Simulation summary

With DFT (PBEsol), we obtain for tetragonal CaPd₂B₂C [I4/mmm, tetragonal] a formation energy of -0.43 eV per atom. With r2SCAN meta-GGA, we obtain for cubic PaS [Fm3̄m, cubic] a formation energy of -1.73 eV per atom. With DFT (PBE), we obtain for orthorhombic TiFeP [Pnma, orthorhombic] a formation energy of -1.08 eV per atom. Calculations on cubic LiRh₂As [Fm3̄m, cubic] with r2SCAN meta-GGA yield a formation energy of -0.57 eV per atom. Calculations on MgZrNi2Bi2 [I-42d] with r2SCAN+rVV10 yield a formation energy of -0.42 eV per atom. Calculations on cubic NaTl₂Sn [Fm3̄m, cubic] with r2SCAN meta-GGA yield a formation energy of -0.09 eV per atom. With r2SCAN meta-GGA, we obtain for orthorhombic PtZnSi [Pnma, orthorhombic] a formation energy of -0.51 eV per atom. Calculations on Rh2P [Fm-3m] with DFT (PBEsol) yield a formation energy of -0.82 eV per atom. Calculations on tetragonal CsCuF₄ [I4/mcm, tetragonal] with r2SCAN+rVV10 yield a formation energy of -2.23 eV per atom. With r2SCAN meta-GGA, we obtain for cubic gallium fluoride [Fd3̄m, cubic] a formation energy of -2.88 eV per atom. When GaF3 (R-3c) is measured, the formation enthalpy is -278 kcal/mol (single crystal, 298 K). With r2SCAN meta-GGA, we obtain for trigonal Li₃Pd₂Au [P3̄m1, trigonal] a formation energy of -0.40 eV per atom. Calculations on hexagonal SrHgO₂ [P6₃/mmc, hexagonal] with HSE06 hybrid DFT yield a formation energy of -1.72 eV per atom.